Calculated properties

We ran a tunnelling model on HSE06 + spin-orbit coupling on Ga for Si in plane 4 (site 1, with 1 Ge and 3 Si as neighbours) at a contact of amorphous Ti0.33(Si,Ge)0.67 on Si0.5Ge0.5, sample 2 and found that its log₁₀[ρc/(Ω cm²)] is -9.42. When the ruthenium (0001) surface with adsorbed O from an O2 exposure of 1000 × 10⁻⁶ Torr·s at 250 K is calculated with kinetic Monte Carlo on r²SCAN (VASP), the oxygen coverage is 0.75 ML. We ran PET-MAD (a learned potential, unrelaxed) on the indium impurity occupying silicon site 3 in plane 2, surrounded by 4 Si, at an amorphous Ti0.33Si0.67 contact on silicon (sample 4) and found that its ΔE_seg (bulk reference) is -0.241 eV.